We ran PBEsol on cubic Mg$_4$LaY (space group #216) and found that its resistivity ρ at 300 K is 70.1 micro-ohm cm.
We ran r2SCAN on tetragonal CaAlIn$_5$ (space group #123) and found that its resistivity ρ at 300 K is 15.7 micro-ohm cm.
We ran r2SCAN on BaMg2AuZn (space group I4mm) and found that its resistivity ρ at 300 K is 25.0 micro-ohm cm.
When tetragonal W$_2$RhAl (space group #139) (on the lattice of W2RhCo) is calculated with PBEsol, the resistivity ρ at 300 K is 30.8 micro-ohm cm.
When orthorhombic Ta$_3$MoSnP$_3$ (space group #38) is calculated with PBEsol (remark: doubtful), the resistivity ρ at 300 K is 100.4 micro-ohm cm.
We ran r2SCAN on hexagonal Rh$_3$Zn (space group #194) and found that its resistivity ρ at 300 K is 30.4 micro-ohm cm.
When LuTe (space group P4/nmm) is calculated with PBEsol (remark: doubtful), the resistivity ρ at 300 K is 36.9 micro-ohm cm.
When orthorhombic NbWGe$_2$Si$_2$ (space group #65) is calculated with PBEsol, the resistivity ρ at 300 K is 14.2 micro-ohm cm.
When LaCu4Pd (space group F-43m) is calculated with PBEsol, the resistivity ρ at 300 K is 26.8 micro-ohm cm.
We ran r2SCAN on tetragonal Y$_2$RuSi (space group #123) (on the lattice of Y2RuAl) and found that its resistivity ρ at 300 K is 18.2 micro-ohm cm.
When Ti3WC4 (space group R-3m) is calculated with r2SCAN, the resistivity ρ at 300 K is 36.2 micro-ohm cm.
When cubic Zr$_2$C (space group #227) (on the lattice of Ti2C) is calculated with r2SCAN, the resistivity ρ at 300 K is 26.1 micro-ohm cm.
We ran r2SCAN on hexagonal Cu$_6$ZnAl (space group #187) and found that its resistivity ρ at 300 K is 4.0 micro-ohm cm.
When monoclinic Ti$_2$VMoC$_4$ (space group #10) is calculated with PBEsol, the resistivity ρ at 300 K is 29.1 micro-ohm cm.
When cubic RbSrMg$_4$ (space group #216) is calculated with r2SCAN, the resistivity ρ at 300 K is 29.9 micro-ohm cm.
We ran PBEsol on tetragonal ScTiP$_2$ (space group #141) (on the lattice of ScHfP2) and found that its resistivity ρ at 300 K is 49.7 micro-ohm cm.